1. Ag-segregated Cu(001)/TiN(001) coincidence interface, one solute atom per 0.83 nm², matched at 13:9 surface cells, rotated by 33.7°, TiN strained by 1.5% and 1.5%: PBEsol (remark: the same calculation in r2SCAN missed its lab check; an idealized interface, with no sites tried inside the TiN) Rice-Wang change in work of separation per solute atom, solute on the TiN fracture surface (negative if embrittling) 1.85 eV
2. gaseous GeF2(OH), name: difluoro(hydroxo)germanium: binary-encounter-Bethe (BEB) theory on Hartree-Fock orbitals with an ωB97M-V threshold (remark: not checked against measurements) electron-impact total ionization cross section (TICS) at 100 eV 6.05 Å², electron-impact total ionization cross section (TICS) at 200 eV 5.39 Å², electron-impact total ionization cross section (TICS) at 500 eV 3.48 Å², electron-impact total ionization cross section (TICS) at 1000 eV 2.19 Å²
3. elementary step NH3(ad) → NH2(ad) + H(ad) on acac-modified Ru(0001) (ligand density 1.9 nm⁻²), 1.59 nm² cell, acac: acetylacetonate: RPBE//rev-vdW-DF2 (remark: the barrier may be too high, as the path starts above the reactants' lowest state; the clean surface's cell may differ in width) difference in gas-referenced transition-state energy between the covered and clean surfaces (covered − clean) 0.34 eV
4. O at the coherent twin boundary of a Σ3 (111)[1-10] symmetric tilt bicrystal of fcc Al, 1.21 solute atoms per nm²: RPBE (remark: the same calculation in r2SCAN missed its lab check; the solute's site lies off the boundary plane) strongest-binding-site segregation energy, relative to the most stable site in bulk Al (negative if bound) -0.01 eV